DFT results

- Mn4FeCo3Al4 (space group I4mm): r2SCAN (remark: doubtful: it relaxed to a cell whose proportions differ from the given one's by over 8%) mixing enthalpy with respect to P4/nmm MnFeAl and P4/nmm MnCoAl -91.32 meV/atom, Hill-averaged Poisson ratio 0.197, longitudinal sound velocity v_l (polycrystalline) 5.956 km/s, shear sound speed (polycrystalline) 3.659 km/s, elastic-constant Debye temperature T_D 517.7 K
- cubic Cu6SnO8 (space group Fm-3m, cubic): HSE06 DOS within ~0.4 eV of E_F 0.303 states/eV per atom